DFT results

According to PBE+D4, trigonal cesium antimony bromide (P-3m1) has a formation energy from the elements of -1.43 eV/atom.
According to PBEsol, BaSrHfSnO6 (P4/n) (remark: doubtful: it includes the strain energy of another functional's geometry) has a formation energy from the elements of -2.87 eV/atom.
When ScN (Fm-3m) is measured, the formation enthalpy is -67.5 kcal/mol. At the PET-OMAD-S+D3(BJ) (machine-learned potential) level, h-ScN (P63/mmc) shows a formation energy from the elements of -2.05 eV/atom.
At the PBEsol level, Cd3Zn3S5Se (P3m1) shows a formation energy from the elements of -0.67 eV/atom.